DFT results

When CeLiPO (P4/nmm) is calculated with r²SCAN, the mean atoms-in-molecules (AIM) basin volume for Li is 3.4 Å^3, the mean atoms-in-molecules (AIM) basin volume for Ce is 17.3 Å^3, the mean atoms-in-molecules (AIM) basin volume for P is 32.6 Å^3 and the mean atoms-in-molecules (AIM) basin volume for O is 11.3 Å^3.